{"formula": "amorphous SiO2 surface bearing 4.1 Si-CH3 groups per square nanometer", "case": "etch step (*O)3Si(CH3) + HF(g) + HF(g) → (*O)2SiF(CH3) + *OH + HF(g) (HF breaking the Si-O back bond, with a second HF as the proton's relay), initial coordination shell of the reacting Si: 3 O at 1.61, 1.64 and 1.66 Å plus 1 C at 1.84 Å, scissile bond 1.66 Å, supercell area 1.45 nm²", "xc": "r2SCAN+rVV10", "remark": "may include the release of crowding strain; one patch of a glass that a learned potential made; one site of one small amorphous model", "zero-point energy correction to the reaction energy from separated reactants to separated products [eV]": 0.07}
{"formula": "bixbyite In2O3", "sg": "Ia-3", "case": "C on O's site next to Ge on In's site, charge +3, on the In site with 6 O at 2.13 to 2.23 Å", "xc": "r2SCAN meta-GGA", "Bader charge of one O atom 2.1 Å from the defect center [e]": -1.29, "q_Bader(O) averaged over 2 atoms 2.3 Å from the defect center [e]": -1.27, "Bader charge of one O atom 2.4 Å from the defect center [e]": -1.27, "Bader charge of one O atom 2.6 Å from the defect center [e]": -1.26, "Bader charge of one In atom 3.1 Å from the defect center [e]": 1.88, "q_Bader(In) averaged over 2 atoms 3.3 Å from the defect center [e]": 1.85}
{"formula": "an adatom of W on the S face on free-standing monolayer WSSe (Janus 2H)", "xc": "rev-vdW-DF2", "remark": "the same atoms are lower as another defect; not checked against measurements", "neutral-state formation energy with body-centred cubic tungsten as the reference phase [eV]": 5.81}
{"formula": "bare GaN(10-10) following fluorine adsorption, 6.1 × 10¹⁴ cm⁻² F added", "case": "reaction HF(g) → F(surface) + 1/2 H2(g), simulation cell with a 0.99 nm² cross-section parallel to the surface", "xc": "RPBE//r2SCAN+rVV10", "remark": "not checked against measurements; a rebuilt layer, which a real surface needn't reach", "mean reaction energy between zero coverage and this coverage [eV]": -0.22}
{"formula": "gaseous RhH(PF3)4", "case": "name: hydridotetrakis(trifluorophosphine)rhodium", "xc": "ωB97X-D3(BJ)", "Hirshfeld charge on Rh [e]": -0.02, "Hirshfeld charge on H [e]": -0.05, "least positive Hirshfeld charge on one trifluorophosphine ligand [e]": 0.01, "most positive Hirshfeld charge on one trifluorophosphine ligand [e]": 0.05}
{"formula": "I atom transfer from adsorbed SiBr2I to the Si-terminated TaSi2(10-12) surface, leaving SiBr2*", "xc": "r2SCAN+rVV10//rev-vdW-DF2", "remark": "the same calculation in rev-vdW-DF2 missed its lab check", "barrier height from the adsorbed reactant to the transition state [eV]": 0.08}
{"formula": "the reaction CpH* → (Cp)* + H* on Mo(110)", "xc": "rev-vdW-DF2", "remark": "not checked against measurements", "reaction energy E_rxn, non-interacting separate adsorbates [eV]": -0.68}
{"formula": "Y-doped layered hexagonal Al0.75Sc0.25N (16.7% of cation sites, layers held flat)", "case": "film constrained in plane to the (0001) net of the wurtzite phase, equibiaxial strain -2%, alloy modeled by one Al28Sc12Y8N48 SQS", "xc": "r2SCAN+rVV10", "remark": "not checked against measurements", "lattice parameter a [Å]": 3.284, "cell parameter c [Å]": 4.714}
{"formula": "CsCl-type NiAl(110) with one Si adatom per surface cell", "case": "93 Å² surface supercell", "xc": "PBEsol + Boltzmann transport", "remark": "the same calculation in r2SCAN missed its lab check on pure metals", "diffuse scattering fraction 1 - p (0 for specular scattering)": 0.535, "Δρ·d per surface, thick-film limit, averaged over current directions [μΩ cm nm]": 7.36, "(ρ − ρ_bulk)·d per surface of a thick film, current parallel to [001] [μΩ cm nm]": 5.42, "(ρ − ρ_bulk)·d per surface of a thick film, current parallel to [1-10] [μΩ cm nm]": 9.30, "diffuse scattering cross-section per defect, σ_diff [Å²]": 31.8, "Δ(ρt)/n_d with n_d in nm⁻² (clean surface as reference) [μΩ cm nm]": 4.37}
{"formula": "gaseous Sn(SH)4⁻", "case": "doublet, anion of: tetrakis(sulfanyl)tin", "xc": "ωB97X-D3(BJ)", "Hirshfeld charge on Sn [e]": 0.20, "least positive Hirshfeld charge on one sulfanyl ligand [e]": -0.32, "most positive Hirshfeld charge on one sulfanyl ligand [e]": -0.28, "Sn Hirshfeld spin population": 0.40, "lowest Hirshfeld spin population on one sulfanyl ligand": 0.05, "highest Hirshfeld spin population on one sulfanyl ligand": 0.25}
{"formula": "F on O's site in a stack of orthorhombic Hf0.5Zr0.5O2 between TiN(111) electrodes", "case": "1.4 Å from the electrode's outer plane at interface 2, at a site bonded to 2 Hf + 3 Ti, 6.3×10¹³ per cm²", "xc": "r2SCAN meta-GGA", "remark": "one site in one model; the defect moves or rebonds away from this site; not checked against measurements", "formation energy at the metal gate Fermi level, chemical potentials from F2 and O2 molecules [eV]": 0.99}
{"formula": "gas-phase reaction Si(NHEt)(OMe)3 → Si(NH2)(OMe)3 + C2H4", "xc": "PBE0-D3(BJ)", "remark": "not checked against measurements", "298 K reaction enthalpy [kJ mol⁻¹]": 81.5, "reaction entropy at a temperature of 298 K and a pressure of 1 bar [J/(mol K)]": 165}